magnesium tantalate in P4₂/mnm, No. 136, Ge_Ta, on 1 of 8 sublattice sites by r2SCAN+rVV10 => energy of substitution 7.01 eV
Si₄C₃Sn in Cm, No. 8 by r2SCAN meta-GGA => electronic density of states near the Fermi level (within about 0.4 eV) 0.107 states/eV per atom
Mg₆Pt₂Ag in P3̄m1, No. 164, (101̄0) slab, 11.9 Å slab by r2SCAN meta-GGA => mean nearest-neighbour (NN) spacing 2.674 Å, height difference between the highest and lowest nuclei in the film 11.26 Å, shortest interatomic distance d_min 2.548 Å
LaRh₆Ge₃As in P6̄m2, No. 187, Bi_Ge, on 1 of 9 sublattice sites by rev-vdW-DF2 => electronic density of states near the Fermi level (within about 0.4 eV) 0.427 states/eV per atom
thallium(I) carbonate in C2/m, No. 12, (001) slab, 19.2 Å slab by r2SCAN meta-GGA => electron affinity 2.63 eV
ScPd6Sn2 in P-62m, neutral O interstitial, 27-atom cell by v2-sregTM => electronic density of states near the Fermi level (within about 0.4 eV) 0.346 states/eV per atom
Ta₂W₂Mo in R3̄m, No. 166, (0001) slab, 13.7 Å slab by HSE06 hybrid DFT => computed band gap Eg 0.00 eV
SrHfCu4Al2 in P-6m2 by r2SCAN meta-GGA => lattice parameter a 4.262 Å, lattice constant c 8.994 Å
CaPtCuGa₂ in P4/nmm, No. 129, (100) slab, 8.5 Å slab by r2SCAN meta-GGA => computed band gap Eg 0.00 eV
spinel magnesium orthogermanate, C_O, on 1 of 32 sublattice sites by GW (G₀W₀@r2SCAN) => computed width of the largest electronic gap close to EF 4.496 eV, computed energy gap between occupied and unoccupied states 4.496 eV [experiment: Mg2GeO4 (spinel, Fd-3m): optical gap 5.1 eV (film, spectroscopic ellipsometry)]
CaLaRh4In2 in P-6m2, (11-20) surface, 6.8 Å film by r2SCAN meta-GGA => mean nearest-neighbour (NN) spacing 2.669 Å, height difference between the highest and lowest nuclei in the film 5.169 Å, shortest interatomic distance d_min 2.540 Å
Sr₂CuFeO₃S in P4/nmm, No. 129, (100) slab, 9.6 Å slab by DFT (PBEsol) => electronic density of states near the Fermi level (within about 0.2 eV) 0.281 states/eV per atom, degree of spin polarisation around EF -59.86 %, highest spin magnetic moment among all atomic sites 3.488 Bohr magnetons
CaSc₂MoO₆ in R3, No. 146, Cl_O (4-fold site), on 1 of 24 sublattice sites by HISS => computed width of the largest electronic gap close to EF 2.744 eV, computed energy gap between occupied and unoccupied states 2.744 eV, M_tot per cell 9 Bohr magnetons, highest spin magnetic moment among all atomic sites 1.930 Bohr magnetons
Ba2ZnO2Cl2 in C2/m, neutral Zn vacancy, 28-atom cell by DD-r2SCANH => computed energy gap between occupied and unoccupied states 4.865 eV, M_tot per cell 2 Bohr magnetons, highest spin magnetic moment among all atomic sites 0.939 Bohr magnetons
MnPt₃Sb₈ in R3̄, No. 148 by N12 (remark: not the ground state) => electronic density of states near the Fermi level (within about 0.4 eV) 0.449 states/eV per atom, degree of spin polarisation around EF -35.84 %, highest spin magnetic moment among all atomic sites 2.424 Bohr magnetons
LuH₂Br in R3̄m, No. 166, 2D slab, 1L by rev-vdW-DF2 (remark: doubtful: it includes the strain energy of another functional's geometry) => heat of formation -1.18 eV per atom
MgAgCl₃ in R3̄, No. 148 by DFT (PBEsol) => compression modulus 44 GPa
Cr₄Ga in I4/m, No. 87, vanadium atom occupying a Cr lattice site, with 12.5% vanadium by r2SCAN meta-GGA (remark: doubtful: the average over energy may be far from the value at the Fermi level itself, and can even change the other way) => electronic density of states near the Fermi level (within about 0.4 eV) 0.684 states/eV per atom
CaPuO₄ in R3̄m, No. 166, (112̄0) slab, 7.7 Å slab by SevenNet-l3i5 (machine-learned potential) => γ_surf 0.57 J/m^2
CaAlAsO in P63mc by r2SCAN+D3(BJ) => heat of formation -2.10 eV per atom
HNiOCl in P63mc, (11-20) surface, 6.6 Å film by DFT (PBEsol) => electron affinity 5.55 eV
CaV₂O₅ in Pmmn, No. 59 by PBEsol+DMFT => largest local d moment surviving at long times in the paramagnet 0.986 Bohr magnetons, largest instantaneous d-shell moment m_inst 1.576 Bohr magnetons
Ti₆In₂O in P3̄m1, No. 164, (101̄0) slab, 5.1 Å slab by PBEsol+DMFT => computed band gap Eg 0.00 eV
Ba₂Ga₇Sn in P4̄m2, No. 115, neutral V_Ba, 30-atom supercell, elemental reference states by MACE-MPA-0 (machine-learned potential) => E_f 2.68 eV